{"formula": "monoclinic Ga₂AlP₂Sb", "sg": "Cm, no. 8", "case": "-1% biaxial strain parallel to (100)", "xc": "hybrid DFT (HSE06)", "theoretical VBM–CBM gap [eV]": 1.36}
{"formula": "rhombohedral AgCsBr₂", "sg": "R3̄m, no. 166", "xc": "DFT (PBEsol)", "formation enthalpy [eV/atom]": -1.08}
{"formula": "rhombohedral Al₂In₅P₄As₃", "sg": "R3m, no. 160", "xc": "DFT (PBEsol)", "elastic stiffness constant C13 [GPa]": 37.34, "elastic stiffness constant C33 [GPa]": 126.1, "elastic stiffness constant C44 [GPa]": 28.48, "Poisson's ratio ν_H in the Hill approximation": 0.288, "empirically predicted hardness H_V [GPa]": 4.934, "longitudinal acoustic velocity (polycrystalline average) [km/s]": 4.868}
{"formula": "tetragonal AuSrO₂", "sg": "P4/mmm, no. 123", "xc": "DFT (PBEsol)", "compression modulus [GPa]": 112}
{"formula": "theta-MnN", "sg": "I4/mmm", "case": "+1.6% biaxial strain in the (001) plane", "xc": "hybrid DFT (HSE06)", "theoretical VBM–CBM gap [eV]": 0.00}
{"formula": "tetragonal Zn₂OsY₃", "sg": "P4/mmm, no. 123", "xc": "optB88-vdW", "average DOS within approximately ±0.2 eV of the Fermi level [states/eV per atom]": 0.822, "G_VRH [GPa]": 37.93, "Young's modulus (Voigt–Reuss–Hill average) [GPa]": 97.96, "elastic stiffness constant C11 [GPa]": 133.3, "elastic stiffness constant C12 [GPa]": 59.77, "elastic stiffness constant C13 [GPa]": 57.65}
{"formula": "orthorhombic Al₃BP₃Sb", "sg": "Amm2, no. 38", "xc": "WC", "theoretical VBM–CBM gap [eV]": 0.67}
{"formula": "SnPb2SiO8", "sg": "Cmmm", "xc": "SCAN", "theoretical VBM–CBM gap [eV]": 0.00}
{"formula": "tetragonal AgScO", "sg": "P4/nmm, no. 129", "xc": "DFT (r2SCAN)", "remark": "without LO-TO splitting", "highest phonon wavenumber at q = 0 (without LO–TO splitting) [cm-1]": 592}
{"formula": "monoclinic ordered Hf₀.₂₅Zr₀.₇₅B", "sg": "Cm, no. 8", "xc": "hybrid DFT (HSE06)", "formation enthalpy [eV/atom]": -0.77}
{"formula": "trigonal Zn₂CdSe₃", "sg": "P3m1, no. 156", "xc": "GLLB-SC", "theoretical VBM–CBM gap [eV]": 1.61}
{"formula": "monoclinic C₂Cl₄S₂", "sg": "P2₁/c, no. 14", "case": "at 1.5 GPa", "xc": "r2SCAN+D3(BJ)", "longest S–neighbour distance in the first coordination sphere [angstrom]": 1.819, "ΔV/V_0 [%]": -9.763}